First-principles data

Q: What does r²SCAN give for Zr5CuIn3 in P-62m?
A: The mean Bader basin volume (Zr) is 17.7 Å³, the mean Bader basin volume (Cu) is 19.2 Å³ and the mean Bader basin volume (In) is 28.5 Å³.

Task: estimate the r²SCAN result for triclinic Y-Sc-Mg compound YScMg₃ in P1̄.
Answer: mean Bader basin volume (Y) 24.5 Å³, mean Bader basin volume (Sc) 25.8 Å³ and mean Bader basin volume (Mg) 24.9 Å³